formula; symmetry; case; method; remark; result
dissociation of Al(CH₃CH(CH₂)CH₃)2(acac)* into Al(CH₃CH(CH₂)CH₃)(acac)* and CH₃CH(CH₂)CH₃* on Al/Ni-terminated NiAl(110); -; acac: acetylacetonate; harmonic transition-state theory on RPBE//rev-vdW-DF2; -; "300 °C reverse rate constant per site at unit coverages, log10(k/s⁻¹) -3.2; log10 of the reaction probability per gas-surface collision at 300 °C -25.9"
low-density a-InGaZnO₄ (ρ = 5.53 g/cm³); -; Zn atom (bonded to 4 O at 1.93 to 2.14 Å), defect-free, quenched sample 5; r²SCAN with semicore states; "such values missed their lab check; a learned potential made the glass"; ⁶⁷Zn quadrupolar coupling constant C_Q 17.6 MHz
CH₃CN* → CH₂CN* + H* on Al/Co-terminated CoAl(110); -; -; rev-vdW-DF2; not checked against measurements; ΔE_r (each adsorbed species calculated separately) 0.40 eV
amorphous HfO₂/amorphous InGaZnO₄ heterostructure; -; "Zn atom (bonded to 4 O at 1.89 to 2.14 Å; 2.4 Å from the defect's centre; 6.8 Å into the amorphous InGaZnO4 from the interface) at an O vacancy (charge +2; 6.5 Å into the amorphous InGaZnO4 from the interface) in a stack"; PBEsol ΔSCF on HSE06 geometries; "atoms' shifts narrowly missed their lab check; one small model of the interface"; "ΔE_B(Zn 2p) referenced to the average line position inside the a-InGaZnO₄ layer without the defect 0.86 eV; initial-state component of the Zn 2p binding-energy shift, referenced to the average peak position inside the pristine a-InGaZnO₄ 1.01 eV; core-hole screening part of the zinc 2p XPS peak shift from the mean position inside the defect-free amorphous InGaZnO₄ layer -0.15 eV"
splitting of an adsorbed N₂ molecule into 2 N adatoms on F-precovered Mo(110), F coverage 10.7 nm⁻²; -; 1.12 nm² cell; RPBE//rev-vdW-DF2; "the layer has a lower arrangement that the search missed; the layer rearranges into a higher form than its reference, and a lower one may exist"; change in transition-state energy from the clean surface, with both energies relative to the gas 0.79 eV
the gas-phase reaction ZnMe(StBu) → ZnMe(SH) + Me2C=CH2; -; -; r²SCAN-D4//PBE0-D3(BJ); not checked against measurements; one-step activation enthalpy at 298 K 198.3 kJ/mol
silicon dangling bond back-bonded to three silicon atoms near the interface of SiO₂ with Si(001); -; 0.7 Å into the Si from interface 2, total charge 0, reaction: Si• + H2 → Si-H + H; r2SCAN; "one path at one site in one model; the released atom ends up bonded, not free; an end point may not be fully relaxed; more than one step, with one saddle converged; the same calculation in HSE06 missed its lab check"; ΔE_TS vs. DB⁰ + H₂(g) 1.18 eV
a-In–Ga–Zn–O with cation ratio In:Ga:Zn = 2:1:1; -; O atom (bonded to 2 In and 2 Zn at 1.94 to 2.20 Å), defect-free, quenched sample 6; r²SCAN with semicore states; "such values missed their lab check; a learned potential made the glass"; ¹⁷O quadrupolar coupling constant C_Q 0.91 MHz
gaseous ZnMe(SMe)⁺; -; doublet, cation of: (methanethiolato)(methyl)zinc; ωB97X-D3(BJ); -; "r(Zn-C) (center to ligand) 1.917 Å; zinc–sulfur distance 2.324 Å; C–Zn–S angle 179 deg"
β-gallium(III) oxide; C2/m, monoclinic; Mg(Ga)–Hᵢ, charge +1, spin 1/2, on the Ga site with 6 O at a mean 2.00 Å, about C1 symmetry, nucleus: O with 2 Ga at 1.82 Å and 1 Mg at 1.97 Å, 2.83 Å from the atom with the most spin; HSE06; -; "¹⁷O principal hyperfine coupling constant (smallest in magnitude) -0.42 MHz; intermediate-magnitude principal value of the ¹⁷O hyperfine tensor -0.57 MHz; ¹⁷O HFC principal value A_ii (greatest in magnitude) -17.4 MHz; core-polarisation term of the isotropic ¹⁷O HFCC 4.47 MHz"
glassy TiO₂; -; reaction Ti-O + H2O → Ti-OH + H-O of one molecule with one Ti-O bond, at one 1.77 Å bond picked as typical, with the attacked Ti bonded to 6 O, and the leaving O to 2 Ti at an angle of 155° to the bond, at the transition state; r²SCAN+rVV10; "a learned potential made the glass; other bonds change too; the attacked bond doesn't fully break"; "internuclear distance r between the attacked titanium and the leaving oxygen 1.94 Å; internuclear distance r between the attacked titanium and the oxygen of the attacking molecule 2.21 Å; d(O_molecule–H_transferred) 1.59 Å; distance between the leaving-group oxygen and the transferring hydrogen 1.01 Å"
surface step Rh(C₂H₅)(PF₃)₂* + H* → Rh(PF₃)₂* + C₂H₆* on the (111) face of rhodium; -; -; harmonic transition-state theory on rev-vdW-DF2; this method missed its lab check on barriers; "base-10 logarithm of the per-site forward rate constant in s⁻¹ at 200 °C and unit coverages 5.7; base-10 logarithm of the per-site forward rate constant in s⁻¹ at 300 °C and unit coverages 7.0; base-10 logarithm of the per-site forward rate constant in s⁻¹ at 400 °C and unit coverages 8.0; 300 °C reverse rate constant per site at unit coverages, log10(k/s⁻¹) 6.9"